First-principles data

When ordered Ba0.25Ca0.75Te in Cmmm is calculated with r2SCAN meta-GGA, the cell volume per atom is 35.4 Å³/atom.